DFT results

Formula, Symmetry, System, Theory, Result, measured
Sn5O6, P21, (401) surface, r2SCAN meta-GGA, surface energy 0.5 J/m², -
alpha-TiO, C2/m, (101) surface, r2SCAN meta-GGA, work function 2.7 eV, TiO (phase not stated): work function 4.7 eV (photoemission spectroscopy)